Computed values

| crystal | symmetry | system | theory | result |
|---|---|---|---|---|
| Ti₄AsInN₂ | P6̄m2 | in the Ti₄AuInN₂ lattice | r2SCAN+SOC | density of states within about 0.2 eV of the Fermi level 0.585 states/eV per atom |
| Pd₂InTi | P4/mmm | - | DFT-PBEsol | density of states within about 0.2 eV of the Fermi level 0.605 states/eV per atom; mean Fermi velocity 3.331 10⁵ m/s |
| Sb₃Se₂ | R3̄m | under biaxial strain of -3.6% in the (0001) plane | DFT-r2SCAN | density of states within about 0.2 eV of the Fermi level 0.565 states/eV per atom; mean in-plane stress, positive in tension -2.582 GPa |
| Sr₂Mg₂SiGe | P4mm | uniaxially strained by -2.25% along [110] | WC | density of states within about 0.2 eV of the Fermi level 0.109 states/eV per atom |
| MgCd₂Sn | P4/mmm | in the MgAg₂Sn lattice | DFT-PBEsol | density of states within about 0.2 eV of the Fermi level 0.339 states/eV per atom; mean Fermi velocity 12.17 10⁵ m/s |
| BaFe₂PAs | I4mm | uniaxially strained by +1.5% along [100] | DFT-HSE06 | density of states within about 0.2 eV of the Fermi level 0.283 states/eV per atom |
| SrAgPt₂Sn | I4̄m2 | in the SrMgPt₂Sn lattice | GAM | density of states within about 0.2 eV of the Fermi level 0.518 states/eV per atom |
| BaIrNiCu | R3m | +1.6% biaxial strain in the (0001) plane | BLYP | density of states within about 0.2 eV of the Fermi level 0.835 states/eV per atom; mean Fermi velocity 2.089 10⁵ m/s; energy relative to the unstrained cell 7.871 meV/atom; mean in-plane stress, positive in tension 3.451 GPa |